First-principles data

Pb6CdSe7 (I4/mmm, tetragonal)
functional: PBEsol
Debye temperature (elastic): 202.3 K

NaLa2TaS4O2 (P1, triclinic)
functional: PBEsol
Debye temperature (elastic): 238.6 K